[r2SCAN+D3(BJ)] cubic Ag1 Br4 Li3 (Pm-3m, No. 221): average electron effective mass = 0.28 m_e
[GGA-PBEsol] B2 RuAl (Pm-3m), +2.4% biaxial strain in the (001) plane, other dimensions held: mean nearest-neighbour distance = 2.619 angstrom, minimum distance from Al to its nearest neighbors = 2.619 angstrom, longest Al–neighbour distance in the first coordination sphere = 2.619 angstrom
[LDA] rutile-type ruthenium oxide, ε_biax = +2% in the (001) plane: density of states within about 0.2 eV of the Fermi energy = 0.660 states/eV per atom, strain-induced change in total energy = 10.07 meV/atom, mean in-plane stress σ_∥ (positive = tensile) = 8.098 GPa
[LDA] zinc-blende aluminium phosphide (F-43m, No. 216): average volume per atom = 20.2 Å^3/atom